Calculations on lonsdaleite Ge ([0001], [11-20] shear strain component = +4.5%) with DFT (PBEsol) yield a ΔE vs. the undeformed cell of 5.501 meV atom⁻¹ and a shearing stress (τ) of 1.701 GPa.